Crystal, System, Method, Remark, Result
amorphous oxide with a metal composition of In:Ga:Zn = 1:3:6, "O atom (bonded to 1 Ga and 3 Zn; 3.23 Å from the defect) at an O vacancy (charge 0; the missing O was bonded to 1 Ga and 3 Zn; nearest metals Ga at 1.6 Å, Zn at 1.6 Å, Zn at 1.9 Å, Zn at 2.5 Å and Zn at 3.3 Å)", HSE06 on r2SCAN geometries, "such values missed their lab check; a learned potential made the glass; the sign means little, as η is near 1", ¹⁷O quadrupole coupling constant (C_Q) 3.45 MHz
first transition state in the aqueous cleavage of the Si-C bond of SiF3-CH3 (a cluster model of a low-k organosilicate) by acid hydrolysis with H3O⁺, "6 further explicit waters, etchant at 1 mol/L, associative path; at this point: Si-O forms and H transfer", B3LYP-D4/C-PCM, -, interatomic distance r(Si-C) for the bond to the departing group 1.852 angstrom; magnitude of the imaginary vibrational frequency 592 cm-1; Si···O distance for the bond being formed 1.936 angstrom; angle θ between the incipient bond and the bond to the leaving group (LG) 90 degrees